Simulation summary

monoclinic Zn2Zr6Sc (C2/m)
functional: r2SCAN
absorption of a small sphere in water (400 to 700 nm): 14 μm²/μm³
absorption of a small sphere in water (700 to 1350 nm): 4.6 μm²/μm³